First-principles data

compound, symmetry, functional, result
Pb2CuIn, #123, DFT (PBEsol), DOS within ~0.2 eV of EF 0.415 states/eV per atom; average Fermi velocity 9.743 10⁵ m/s; Hill-averaged shear modulus GH 9.47 GPa; polycrystalline Young's modulus (Hill) 26.90 GPa; C11 65.01 GPa; C12 55.12 GPa
SrMgTa2N4, #119, optB88-vdW, DOS within ~0.2 eV of EF 0.356 states/eV per atom